Calculated properties

We ran CCSD(T)//ωB97X-D3(BJ) on the gas-phase dissociative ionization e⁻ + Ta(OMe)3 → Ta(OMe)2⁺ + OCH3 + 2 e⁻ (remark: not checked against measurements; a ground state's spin is unsure) and found that its thermodynamic energy threshold E_thr at 0 K is 11.53 eV. We ran PBEsol on HSE06 geometries on C on N's site next to O on N's site in wurtzite AlN (P63mc) (charge -1, spin 1/2, about Cs symmetry, nucleus: C with 4 Al at 1.89 to 1.90 Å, part of the defect, 3.57 Å from the atom with the most spin) (remark: this charge is never the stable one) and found that its net spin within the atom's Voronoi cell is 0.005 electrons. When InAs (F-43m) (under equibiaxial tensile strain in the (100) plane, relaxed along the normal) is calculated with r²SCAN, the in-plane Cauchy stress (σ_1 + σ_2)/2 under 12% biaxial strain is 6.46 GPa, the in-plane Cauchy stress (σ_1 + σ_2)/2 under 14% biaxial strain is 7.17 GPa, the in-plane Cauchy stress (σ_1 + σ_2)/2 under 16% biaxial strain is 7.84 GPa, the in-plane Cauchy stress (σ_1 + σ_2)/2 under 18% biaxial strain is 8.32 GPa, the in-plane Cauchy stress (σ_1 + σ_2)/2 under 20% biaxial strain is 8.58 GPa and the in-plane Cauchy stress (σ_1 + σ_2)/2 under 21% biaxial strain is 8.58 GPa. When gaseous ZrF4(PH3) (name: tetrafluoro(phosphine)zirconium) is calculated with PBE0-D3(BJ)//ωB97X-D3(BJ) (remark: not checked against measurements; another form is lower in this method), the EA (adiabatic, anion made up of loosely associated fragments) is 0.33 eV and the anion VDE (anion is a weakly bound complex of fragments) is 2.08 eV. When interstitially incorporated Mo in amorphous Sc2O3 (most stable site in each amorphous cell, cell-averaged) is calculated with PBEsol on r²SCAN geometries (remark: not checked against measurements; a learned potential made the glass; charge or spin leaves the guest in some cells), the (3+/1+) thermodynamic transition level above the valence band edge is 3.13 eV and the (1+/0) thermodynamic transition level above the valence band edge is 3.29 eV. When an In atom (bonded to 5 O; 3.15 Å from the defect) at interstitial H (charge +1; as a hydroxyl; nearest metals In at 2.4 Å, In at 2.6 Å, In at 2.7 Å, In at 2.8 Å and In at 3.1 Å) in amorphous In-Ga-Zn-O (In:Ga:Zn = 10:1:1) is calculated with r²SCAN (remark: not checked against measurements; a learned potential made the glass; without the cell's charged background, about 0.2 eV higher per unit of positive charge; with the core hole its sign may differ), the initial-state indium 1s core-electron binding energy minus its mean value in the film without defects is 0.46 eV and the In 1s binding energy shift in the initial-state approximation, relative to the same atom without the defect is 0.12 eV. We ran PBEsol ΔSCF on HSE06 geometries on a Ga atom (bonded to 5 O at 1.86 to 2.00 Å; 2.7 Å from the defect's centre; 0.8 Å into the amorphous InGaZnO4 from the interface) at an O vacancy with added S (charge +6; 2.3 Å into the amorphous InGaZnO4 from the interface) in a stack of amorphous Al2O3 on amorphous InGaZnO4 (remark: atoms' shifts narrowly missed their lab check; one small model of the interface; includes a wider rearrangement of the stack; an unsure alignment; atoms move off their sites; the passivant doesn't stay bonded at the defect) and found that its Ga 2p BE shift (reference: mean peak position inside the amorphous InGaZnO4, defect absent) is 0.99 eV, its Ga 2p initial-state shift with respect to the average binding energy in the interior of the amorphous InGaZnO4 without the defect is 0.78 eV and its screening contribution to the Ga 2p binding-energy shift with respect to the average inside the a-InGaZnO4 without the defect is 0.21 eV. When a Ga atom (with a share of the trapped electrons; neighbours O at 1.90, 1.91 and 1.91 Å; nearest metal Ga at 2.54 Å; 1.88 Å from the defect) at an O vacancy (charge 0; the missing O was bonded to 3 Ga; nearest metals Ga at 1.5 Å, Ga at 1.9 Å, Ga at 2.1 Å, Zn at 3.2 Å and Zn at 3.6 Å) in a-GaZnO (Ga:Zn = 1:1) is calculated with r²SCAN (remark: such values missed their lab check; a learned potential made the glass; includes a lasting rearrangement of the glass), the ⁷¹Ga quadrupole coupling C_Q (eQV_zz/h) is -22.5 MHz and the EFG asymmetry parameter η is 0.50. When Ir substituting for Si in beta-Si3N4 (P6_3/m) (charge -2, spin 1/2, about C1 symmetry, nucleus: N with 2 Si at 1.64 Å and 1 Ir at 2.14 Å, 2.14 Å from the atom with the most spin) is calculated with DD-PBE0 on HSE06 geometries (remark: the ground state is unsure), the isotropic hyperfine parameter A_iso of ¹⁴N is 32.4 MHz, the ¹⁴N anisotropic hyperfine constant b (A∥ = a + 2b) is 5.11 MHz, the C_Q(¹⁴N) is -1.53 MHz and the net spin within the atom's Voronoi cell is 0.105 electrons. When one impact of a neutral 50 eV Ar atom on α-quartz SiO2(0001) with 9.7 geminal silanols/nm² and 5.6 added HF/nm² (incidence along the normal, b = 0.63 Å to O at height 3.1 Å above the top and b = 0.63 Å to H at height 2.6 Å above the top, aimed 0.1 Å from the highest Si atom, slab at 0 K, depths referenced to the host's highest atom, positive below, negative above) is calculated with r²SCAN molecular dynamics (remark: the total energy wasn't well conserved; one trajectory, not a mean), the total kinetic energy of the slab atoms after 25.7 fs is 23.29 eV, the total kinetic energy of the slab atoms after 33.1 fs is 21.67 eV, the total kinetic energy of the slab atoms after 48.7 fs is 21.90 eV, the total kinetic energy of the slab atoms after 99 fs is 24.50 eV, the total kinetic energy of the slab atoms after 202.9 fs is 19.44 eV and the total kinetic energy of the slab atoms after 243.6 fs is 15.77 eV. We ran r²SCAN+rVV10 on rescaled r²SCAN geometries on I migration by the interstitial mechanism in TiAlN2 (I41/amd) (at rest I takes a site of N and pushes that atom out) (remark: not checked against measurements; the small cell strains the interstitial, raising its energy; the small cell strains the saddle, raising its energy; a lower path may have been missed; reaching this path from the most stable site may cost more) and found that its classical energy barrier to three-dimensional migration (no ZPE) is 4.29 eV and its 3D diffusion barrier with r2SCAN zero-point correction is 4.28 eV. We ran G0W0@ωB97X-D3(BJ)//ωB97X-D3(BJ) on gaseous W(CO)3(PH3) (name: tricarbonyl(phosphine)tungsten) (remark: not checked against measurements) and found that its vertical ionization energy from occupied level 13 (counted from the HOMO, degenerate levels as one) is 18.2 eV, its vertical ionization energy from occupied level 14 (counted from the HOMO, degenerate levels as one) is 21.9 eV, its vertical ionization energy from occupied level 15 (counted from the HOMO, degenerate levels as one) is 32.9 eV and its vertical ionization energy from occupied level 16 (counted from the HOMO, degenerate levels as one) is 33.6 eV. We ran optB88-vdW//rev-vdW-DF2 on Ti(N(CH3)2)2Cl2 adsorbed on Al-terminated Al3Ti(110) precovered with 7.1 CH3 per nm² (1.4 nm² cell) (remark: the same calculation in rev-vdW-DF2 missed its lab check on clean surfaces; an adsorbed state may be short-lived; the layer has a lower arrangement that the search missed; the layer is metastable) and found that its binding energy to the surface (negative if bound) is -0.66 eV. When C on O's site next to Zn on Ga's site in β-Ga2O3 (C2/m) (charge 0, spin 1/2, on the Ga site with 4 O at a mean 1.84 Å and the O site with 3 Ga at a mean 1.87 Å, about C1 symmetry, nucleus: O with 1 C at 1.46 Å and 2 Ga at 2.00 Å, 1.46 Å from the atom with the most spin) is calculated with DD-PBE0 on HSE06 geometries, the isotropic ¹⁷O hyperfine constant A_iso is -8.33 MHz, the electron–nuclear dipolar coupling constant T for ¹⁷O (A∥ = A_iso + 2T) is -11.0 MHz, the eQV_zz/h at the ¹⁷O nucleus is -7.05 MHz and the net spin within the atom's Voronoi cell is 0.061 electrons. We ran r²SCAN on Mo segregant at the O-terminated Ir(111)/SiO2(0001) coincidence interface (SiO2 as α-quartz) (on the highest-compression Ir site, 1 solute per 0.83 nm², 13:4 surface-cell ratio, 13.9° in-plane rotation, SiO2 under -0.4% and -0.4% strain) (remark: not checked against measurements; an idealized interface, with no sites tried inside the SiO2; the partner has distorted) and found that its segregation energy from substitutional solution in bulk iridium (negative when the solute is bound) is -0.60 eV. We ran ωB97X-D3(BJ) on the gas-phase oxidative addition Rh(CH2CHCH2)(CO)2 + CH4 → RhH(CH2CHCH2)(CH3)(CO)2 (remark: a species has a lower, rearranged form) and found that its interatomic distance of the former C–H bond in the product is 2.39 Å, its BO_Mayer(C–H) of the broken bond in the product is 0.07, its length of the newly formed Rh–C bond in the product is 2.11 Å, its BO_Mayer(Rh–C) of the new bond in the product is 0.88, its length of the newly formed Rh–H bond in the product is 1.57 Å and its BO_Mayer(Rh–H) of the new bond in the product is 0.83. When Al substituting for Zr adjacent to a vacancy on the O sublattice in monoclinic ZrO2 (P2_1/c) (+2 charge state, spin-1/2, at the O site with 3 Zr neighbors at an average distance of 2.09 Å, near-C1 symmetry) is calculated with DD-PBE0 on HSE06 geometries, the net unpaired spin on all aluminum atoms combined is -0.01 electrons, the net unpaired spin on all oxygen atoms combined is 1.02 electrons and the net unpaired spin on all zirconium atoms combined is -0.01 electrons. We ran DD-RSH-CAM on Fe substituting for C in Si2CN4 (Aea2) (remark: not converged with the cell's size; less sure for a partly filled d or f shell; the carriers may be the host's own; a charge may not be stable; this method missed its lab check) and found that its (2+/1+) thermodynamic transition level above the valence band edge is 0.31 eV and its (2+/1+) thermodynamic transition level below the conduction band edge is 7.15 eV. We ran r²SCAN+rVV10 on W/Pt(100), single adatom at a close-packed step (remark: this method missed its lab check on metal adatoms; the adatom is metastable, as it's lower once it enters or rearranges the surface; the program warned about an electronic state) and found that its E_ads(step foot) relative to the gas-phase atom (negative = exothermic) is -8.055 eV. When gaseous FeO2 (name: iron dioxide) is calculated with binary-encounter-Bethe (BEB) theory on G0W0 levels//ωB97X-D3(BJ) (remark: not checked against measurements; a ground state's spin is unsure), the maximum total electron-impact ionization cross section is 6.83 Å² and the peak position of the electron-impact ionization cross section is 102 eV. We ran r²SCAN on interstitial H (charge -1; with two electrons trapped on metals) in amorphous In-Ga-Zn-O (In:Ga:Zn = 4:1:1) (remark: not checked against measurements; a learned potential made the glass; with the core hole its sign may differ; some sites may ionize in a larger cell; some sites aren't minima in HSE06; most sites include a lasting rearrangement of the glass; most sites are probably less stable than at charge +1) and found that its 1σ of the initial-state O 1s ΔBE across 30 sites (mean over non-OH O within 4 Å of the defect, vs. the same atoms without the defect) is 0.09 eV. When the pre-reaction complex of the gas-phase oxidative addition RhCl(PF3) + HBr → RhHBrCl(PF3) (spin triplet) is calculated with PW6B95-D3(BJ)//ωB97X-D3(BJ) (remark: not checked against measurements), the ΔH_298 with respect to the isolated reactants is -48.8 kJ mol⁻¹. We ran optB86b-vdW on a GaSe-supported SnSSe layer (Se-Sn-S bottom to top) in AbbA CaB registry (stacking sequence read from the bottom up, capital letters denote anions, lattice-matched by strain) (remark: not checked against measurements; sensitive to the choice of valence shells) and found that its stacking energy relative to AbbA BcA is 3.45 meV per unit cell and its vertical separation between the closest atomic planes of neighboring layers is 3.151 Å. We ran RPBE//rev-vdW-DF2 on cyclo[CCHCHCHCHCHCHCH] adsorbed on Al/Cu-terminated η2-CuAl(001) (axes b < c < a) (remark: the same calculation in rev-vdW-DF2 missed its lab check) and found that its formation energy relative to CH4(g) and H2(g) is 11.14 eV.